Simulation summary

At the vdW-DF2 level, a neutral missing Ba atom (v$_{\mathrm{Ba}}$) (3-fold site) in Ba$_2$Mg$_2$Sb$_2$O (P6$_3$/mmc) (supercell size: 42 atoms, reference: pure elements) (remark: doubtful: it includes the strain energy of another functional's geometry) shows a formation energy of 3.82 eV.